Task: estimate the PBEsol result for Si: silicon with 2 O and 2 P added, and 2 Si removed, in charge state +1, structure bd8a4e.
Answer: energy from the start 0.51 eV